Calculated properties

tetragonal AuZr2 in I4/mmm, crystal structure from r2SCAN by LAK + Boltzmann transport with a constant mean free path (remark: not checked against measurements; the lattice has imaginary phonons at 295 K in one or more functionals) -> [ρ(B) − ρ(0)]/ρ(0) (orbital, B ⊥ J, mean of three axes, Bλ = 100 T nm) 0.98 %, [ρ(B) − ρ(0)]/ρ(0) (orbital, B ⊥ J, mean of three axes, Bλ = 1000 T nm) 32 %, orbital magnetoresistance with field parallel to current (average of three axes, B times mean free path = 100 T nm) 0.67 %, orbital magnetoresistance with field parallel to current (average of three axes, B times mean free path = 1000 T nm) 16 %
A15 Mo3Al in Pm-3n, r2SCAN structure by HSE06 + Boltzmann transport with a constant mean free path (remark: not checked against measurements) -> [ρ(B) − ρ(0)]/ρ(0) (orbital, B ⊥ J, mean of three axes, Bλ = 100 T nm) 1.6 %, [ρ(B) − ρ(0)]/ρ(0) (orbital, B ⊥ J, mean of three axes, Bλ = 1000 T nm) 33 %, orbital magnetoresistance with field parallel to current (average of three axes, B times mean free path = 100 T nm) 0.46 %, orbital magnetoresistance with field parallel to current (average of three axes, B times mean free path = 1000 T nm) 3.6 %
Ti3AlN in Pm-3m, r2SCAN structure by r2SCAN + Boltzmann transport with a constant mean free path (remark: not checked against measurements; the lattice has imaginary phonons at 295 K in one or more functionals) -> [ρ(B) − ρ(0)]/ρ(0) (orbital, B ⊥ J, mean of three axes, Bλ = 100 T nm) 2.3 %, [ρ(B) − ρ(0)]/ρ(0) (orbital, B ⊥ J, mean of three axes, Bλ = 1000 T nm) 77 %, orbital magnetoresistance with field parallel to current (average of three axes, B times mean free path = 100 T nm) 1.4 %, orbital magnetoresistance with field parallel to current (average of three axes, B times mean free path = 1000 T nm) 24 %
C15b Cu5Zr, crystal structure from r2SCAN by PBEsol + Boltzmann transport with a constant mean free path (remark: not checked against measurements) -> [ρ(B) − ρ(0)]/ρ(0) (orbital, B ⊥ J, mean of three axes, Bλ = 100 T nm) 0.81 %, [ρ(B) − ρ(0)]/ρ(0) (orbital, B ⊥ J, mean of three axes, Bλ = 1000 T nm) 30 %, orbital magnetoresistance with field parallel to current (average of three axes, B times mean free path = 100 T nm) 0.39 %, orbital magnetoresistance with field parallel to current (average of three axes, B times mean free path = 1000 T nm) 8.6 %